With r2SCAN+U, we obtain for Co2 Cs2 O5 (Cccm) an average volume per atom of 20.5 A^3/atom.
Calculations on Ba1 Cu1 F4 (Cmc2_1) (bands: r2scan) with constrained RPA (on r2SCAN's bands without spin) yield a U_cRPA (frontier d bands) of 7.1 eV, a constrained-RPA Hund's rule coupling in the frontier d manifold of 0.65 eV, a cRPA U/W ratio of the frontier d bands of 3.95 and a ratio of the intersite electron-transfer energy cost to the hopping-induced orbital broadening of 4.05.
Calculations on Co3 Mo3 Nb1 (P-6m2) with PBEsol yield a calculated electronic band gap of 0.00 eV.
In the lab, LaCoO3 (R-3c) shows a density of 7280 kg/m³ (298 K, theoretical density from lattice constants). With r²SCAN, we obtain for LaCoO3 (Pnma) a D_calc of 7.40 g/cm3.
Calculations on Cl1 Ga1 O1 (Pnnm) with rev-vdW-DF2 yield a D_calc of 3.57 g/cm3 and an energy above the convex hull of competing phases of 55 meV/atom.
Calculations on F5 Pb1 Tl3 Xe1 (P4/nmm) with r2SCAN+rVV10 yield a ΔEf of -1.91 eV per atom.
With r2SCAN+U, we obtain for F8 Ni2 Rb3 (Pmma) an average volume per atom of 16.0 A^3/atom.
With r2SCAN+U, we obtain for NiScV2O8 (P-1) a ΔEf of -2.37 eV per atom.
Calculations on Ba1 H6 Pd1 (R-3m) with HSE06 yield a calculated lowest direct bandgap of 2.98 eV.
With r²SCAN, we obtain for YZnSn (P3m1) a ΔEf of -0.65 eV per atom.
With HSEsol, we obtain for Ag1 Na1 Se2 Sn1 (P4/nmm) a calculated electronic band gap of 0.44 eV.
With r²SCAN, we obtain for Mn7O12 (C2/m) an average volume per atom of 10.9 A^3/atom.
Calculations on Eu3Pt2 (R-3) with r²SCAN yield a largest atomic magnetic moment of 6.82 Bohr magnetons, a μ_0M_s of 1.85 T, a modulus of the electron spin polarization P(EF) of 44 % and a ferromagnetic stabilization energy relative to the lowest competing magnetic order of 13 meV per magnetic atom.
Calculations on O4 V2 Zn1 (I4_1/a) (double counting: following, kelvin: 600) with PBEsol+DMFT at 600 K, paramagnetic yield an Eg (DMFT, paramagnetic) of 0.8 eV, a maximum single-axis long-lived local moment of the paramagnetic phase from DMFT of 1.9 Bohr magnetons and a largest DMFT instantaneous on-site magnetic moment (z component) of 2.14 Bohr magnetons.
Calculations on KMgSb (P4/nmm) with r²SCAN yield a D_calc of 3.21 g/cm3, an energy above the convex hull of competing phases of -125 meV/atom and a cohesive energy per atom of 2.45 eV per atom.
Measurements on NaIO3 (orthorhombic, Pnma) find a density of 4.277 g/cm³. With r2SCAN+rVV10, we obtain for NaIO3 (R3c) a D_calc of 4.33 g/cm3, an energy above the convex hull of competing phases of 38 meV/atom and a cohesive energy per atom of 3.20 eV per atom.
With PBE, we obtain for Na2CrS2 (Cmc21) a calculated lowest direct bandgap of 1.38 eV.
Calculations on Ir1 Os1 (P-6m2) (non-spin-polarized) with r²SCAN yield a ΔEf of 0.03 eV per atom.
With r2SCAN+rVV10, we obtain for InNbI8 (Cmcm) a D_calc of 4.92 g/cm3, an energy above the convex hull of competing phases of 22 meV/atom and a cohesive energy per atom of 2.64 eV per atom.
With r²SCAN, we obtain for Na3 O3 Sc1 (P6_3/mcm) a D_calc of 2.65 g/cm3, an energy above the convex hull of competing phases of 122 meV/atom and a cohesive energy per atom of 4.49 eV per atom.
Calculations on Ga1 Mn1 Si1 (P4/nmm) with PBE yield a ΔEf of -0.19 eV per atom.
Calculations on C2 Cu1 S2 (C2/m) with r2SCAN+rVV10 yield a ΔEf of 0.04 eV per atom.
Calculations on Cs4 O4 Pb1 (Cmcm) with r²SCAN yield a relative mass loss Δm/m0 for the first O2 release step of 2.0 %.
With HSE06, we obtain for F6 Lu1 Pb1 Tl1 (P-6) a ΔEf of -3.03 eV per atom.
Calculations on Co1 Fe4 O8 Zn1 (F-43m) with r2SCAN+U yield a ΔEf of -1.65 eV per atom.
Calculations on V5N2H4 (I4/mmm) with PBE yield a calculated electronic band gap of 0.00 eV.
With HSE06, we obtain for N2 O1 Zr2 (Fddd) a calculated electronic band gap of 2.34 eV.
Calculations on As1 Ba3 O8 Ta1 (R3m) with r²SCAN yield an average volume per atom of 16.7 A^3/atom.
With r2SCAN+rVV10, we obtain for As1 Te1 Th1 (I4/mmm) a total magnetic moment per atom of 0.00 μ_B/atom.
Calculations on Ca1 Hf2 O5 (Cc) with r²SCAN yield a D_calc of 7.68 g/cm3, an energy above the convex hull of competing phases of 91 meV/atom and a cohesive energy per atom of 7.24 eV per atom.
With r2SCAN+rVV10, we obtain for Cs1 Fe1 Se2 (Immm) a calculated lowest direct bandgap of 1.40 eV.
Calculations on La1 Mn1 O4 (I4_1/a) with PBE yield a largest atomic magnetic moment of 1.36 Bohr magnetons, a μ_0M_s of 0.00 T and a ferromagnetic stabilization energy relative to the lowest competing magnetic order of -7 meV per magnetic atom.